Computed values

[SevenNet-0 (machine-learned potential)] CuZnO₂ (#156): lowest zone-centre optic mode frequency (negative when imaginary) = 35.63 cm^-1
[SevenNet-l3i5 (machine-learned potential)] SbB₂N₃ (#36): lowest zone-centre optic mode frequency (negative when imaginary) = 26.52 cm^-1
[DFT (PBEsol)] InAlAsBi (#160), on the lattice of InAlAsSb: lowest zone-centre optic mode frequency (negative when imaginary) = 31.33 cm^-1
[DFT (PBE)] alpha-alumina, -1.2% biaxial strain in the (0001) plane: lowest zone-centre optic mode frequency (negative when imaginary) = 293.5 cm^-1, mean high-frequency relative permittivity = 3.235; vs lab value: unstrained Al2O3 (R-3c): electronic permittivity = 3.1 (single crystal, 300 K)
[GFN1-xTB (tight binding)] Si₂GeSn (#25), +1.5% shear strain between [100] and [001]: lowest zone-centre optic mode frequency (negative when imaginary) = 57.29 cm^-1
[DFT (r2SCAN)] W₂Pt (#225), on the lattice of W2Ni: lowest zone-centre optic mode frequency (negative when imaginary) = 195.8 cm^-1
[MACE-MPA-0 (machine-learned potential)] Ba3Zr2SnO9 (P4/mmm): lowest zone-centre optic mode frequency (negative when imaginary) = 66.67 cm^-1
[PET-OMat-S (machine-learned potential)] Ta₄ZrN₅ (#187): lowest zone-centre optic mode frequency (negative when imaginary) = 72.50 cm^-1
[MACE-MPA-0 (machine-learned potential)] SrCdSn2O6 (R3): lowest zone-centre optic mode frequency (negative when imaginary) = 106.0 cm^-1
[DFT (PBEsol)] InGa₂P₃ (#156), +1.5% biaxial strain in the (0001) plane: lowest zone-centre optic mode frequency (negative when imaginary) = 55.17 cm^-1
[PET-OMat-S (machine-learned potential)] alpha-zirconium: lowest zone-centre optic mode frequency (negative when imaginary) = 59.00 cm^-1
[DFT (PBEsol)] AlGa₃P₄ (#215): lowest zone-centre optic mode frequency (negative when imaginary) = 97.08 cm^-1
[DFT (LDA)] VTiCN (#123): lowest zone-centre optic mode frequency (negative when imaginary) = 266.1 cm^-1
[DFT (PBEsol)] bismuth scandate (BiScO₃) (#167): lowest zone-centre optic mode frequency (negative when imaginary) = -147.2 cm^-1
[DFT (LDA)] zinc silicon nitride (ZnSiN₂) (#156), +2.4% biaxial strain in the (0001) plane: lowest zone-centre optic mode frequency (negative when imaginary) = 167.2 cm^-1
[SevenNet-0 (machine-learned potential)] Hg₅Se₂Te₃ (#8): lowest zone-centre optic mode frequency (negative when imaginary) = 14.74 cm^-1